interstitial H at the coincidence interface of RuAl(110) with O-terminated α-quartz SiO2(0001), one solute atom per 1.26 nm², matched at 10:6 surface cells, rotated by 0°, SiO2 strained by 1.1% and -1% | r2SCAN (remark: not checked against measurements; an idealized interface, with no sites tried inside the SiO2; the partner has distorted; may not be fully relaxed; the host has moments that may be an artifact; the interface was relaxed in a higher electronic state) | ground-state-site segregation energy from an interstitial site in bulk RuAl (negative if energetically favourable): -1.17 eV